Simulation summary

| compound | space group | theory | result |
|---|---|---|---|
| Ti₂La₂Sb₂O₃ | I4/mmm, No. 139 | r²SCAN | density 6.27 g/cm³; cohesive energy 5.88 eV/atom; states at Fermi level 0.247 per eV per atom |
| TlPb₃Cl₉ (thallium lead chloride) | Pm3̄m, No. 221 | r²SCAN | electronic permittivity by r2SCAN 7.20 |
| monoclinic Gd₂O₃ | C2/m, No. 12 | r2SCAN+rVV10 | magnetic moment 0.00 μB/atom |
| RbPtAuS₂ (rubidium platinum gold sulfide) | C2/m, No. 12 | r2SCAN+rVV10 | magnetic moment 0.00 μB/atom |